Simulation summary

PBE+D3(BJ) predicts that WMoS2Se2 [P3m1] (at 2 GPa) has an electron effective mass of 0.51 m_0. AM05 gives TiSiC2 [P3m1] an electron effective mass of 0.89 m_0.